Simulation summary

PBEsol predicts that a (100)-oriented MnP-type PdSi surface (Pnma) (8.4 Å film) (remark: doubtful: it includes the strain energy of another functional's geometry) has a surface formation energy of 1.88 J m⁻².

PBEsol gives a (11-20) slab of zirconium niobium carbide (ZrNbC2) (R-3m) (8.0 Å film) a surface formation energy of 3.38 J m⁻².

PBE predicts that a (0001)-oriented intermetallic Au3In2Ga4 surface (P-3m1) (10.8 Å film) (remark: doubtful: it includes the strain energy of another functional's geometry) has a surface formation energy of 0.48 J m⁻².

PBE predicts that a (0001)-oriented hexagonal La2O3 surface (12.1 Å film) (remark: doubtful: it includes the strain energy of another functional's geometry) has a surface formation energy of 0.61 J m⁻².

r2SCAN predicts that a (11-20)-oriented LiGaAsI surface (R3m) (12.4 Å film) (remark: doubtful: it includes the strain energy of another functional's geometry) has a surface formation energy of 0.39 J m⁻².

PBEsol gives a (001) slab of cobalt tungsten phosphide (CoWP) (Pnma) (13.5 Å film) (remark: doubtful: it includes the strain energy of another functional's geometry) a surface formation energy of 2.85 J m⁻².

r2SCAN+D3(BJ) predicts that the (010) surface of InGaAlP3 (Cm) (3.9 Å film) (remark: doubtful: it includes the strain energy of another functional's geometry) has a surface formation energy of 0.82 J m⁻².

PET-OMat-S+D3(BJ) (machine-learned potential) gives a (11-20) slab of indium aluminum phosphide (InAl2P3) (P3m1) (4.0 Å film) a surface formation energy of 0.83 J m⁻².

LAK gives a (110)-oriented ZrNiSn half-Heusler surface (10.7 Å film) (remark: doubtful: it includes the strain energy of another functional's geometry) a surface formation energy of 1.82 J m⁻².

LDA predicts that the (100) surface of AuTlSe2 (I-4m2) (9.2 Å film) (remark: doubtful: it includes the strain energy of another functional's geometry) has a surface formation energy of 0.18 J m⁻².

PBE gives the (10-11) surface of Cu2Al3 (P-3m1) (8.8 Å film) a surface formation energy of 1.00 J m⁻².

PBEsol gives a (100) slab of manganese cobalt arsenide (MnCoAs) (P4/nmm) (3.6 Å film) a surface formation energy of 1.77 J m⁻².

LDA predicts that a (100) slab of potassium lanthanum titanium oxide (KLaTi2O6) (I-42m) (8.2 Å film) has a surface formation energy of 1.28 J m⁻².

PET-OMat-S (machine-learned potential) predicts that a (001)-oriented B1 ZrC surface (9.4 Å film) has a surface formation energy of 1.58 J m⁻². As measured, ZrC (Fm-3m) has a mean surface energy of 0.9 J/m².

PBE predicts that a (100)-oriented β-Ga2O3 surface (C2/m) (17.9 Å film) (remark: doubtful: it includes the strain energy of another functional's geometry) has a surface formation energy of 0.53 J m⁻².

EAM (force field) gives a (10-10)-oriented intermetallic CoNi2Al3 surface (P-3m1) (14.0 Å film) a surface formation energy of 2.58 J m⁻².

PBE gives a (010) slab of platinum palladium silicide (PtPdSi2) (Pmc21) (12.1 Å film) a surface formation energy of 1.88 J m⁻².

PET-MAD-S 1.6 (machine-learned potential) gives a (100) slab of silver sulfide (Ag2S) (Cmcm) (4.7 Å film) a surface formation energy of 0.30 J m⁻².

LDA gives a (110)-oriented rutile SnO2 surface (13.5 Å film) (remark: doubtful: it includes the strain energy of another functional's geometry) a surface formation energy of 1.34 J m⁻².

MACE-MPA-0+D3(BJ) (machine-learned potential) predicts that a (001)-oriented scheelite ThGeO4 surface (8.6 Å film) has a surface formation energy of 1.13 J m⁻².

r2SCAN+D4 predicts that a (110)-oriented beta-cristobalite SiO2 surface (I-42d) (7.1 Å film) (remark: doubtful: it includes the strain energy of another functional's geometry) has a surface formation energy of 2.25 J m⁻². As measured, SiO2 (amorphous) has a mean surface energy of 0.26 J/m² (siloxane (Si-O-Si) surface).

LDA predicts that the (11-20) surface of MgCd2PAs (P3m1) (8.4 Å film) (remark: doubtful: it includes the strain energy of another functional's geometry) has a surface formation energy of 0.78 J m⁻².

PBE predicts that a (110)-oriented ordered Ge0.5Si0.5O2 surface (I41md) (6.5 Å film) (remark: doubtful: it includes the strain energy of another functional's geometry) has a surface formation energy of 0.86 J m⁻².

SevenNet-l3i5 (machine-learned potential) predicts that the (001) surface of α-MnS (Fm-3m) (20.4 Å film) (remark: not the ground state) has a surface formation energy of 0.22 J m⁻².

PBEsol+D3 predicts that a (110)-oriented ordered In0.8Al0.2N surface (C2/m) (12.1 Å film) (remark: doubtful: it includes the strain energy of another functional's geometry) has a surface formation energy of 2.38 J m⁻².

PBEsol gives the (100) surface of V3RuCo2Si3 (Imm2) (7.7 Å film) a surface formation energy of 2.11 J m⁻².

PBE predicts that the (010) surface of Li3Al2GaO6 (C2/m) (4.3 Å film) (remark: doubtful: it includes the strain energy of another functional's geometry) has a surface formation energy of 2.06 J m⁻².

PET-MAD-S 1.6 (machine-learned potential) gives a (11-20)-oriented ordered Sc0.5In0.5N surface (R-3m) (9.9 Å film) a surface formation energy of 2.33 J m⁻².

PBE gives a (100)-oriented InAl2P2As surface (Imm2) (4.0 Å film) (remark: doubtful: it includes the strain energy of another functional's geometry) a surface formation energy of 0.59 J m⁻².

MACE-MPA-0 (machine-learned potential) predicts that the (11-20) surface of MgCdZn2O4 (P3m1) (8.4 Å film) has a surface formation energy of 0.85 J m⁻².

PBE predicts that a (11-20)-oriented Ge3Si2C3 surface (P3m1) (8.2 Å film) has a surface formation energy of 0.71 J m⁻².

PBEsol gives the (110) surface of zinc-blende GaP (F-43m) (9.6 Å film) a surface formation energy of 0.89 J m⁻². Experiment gives it a surface energy of 1.5 J/m² (single crystal, (110) face, indentation bend fracture).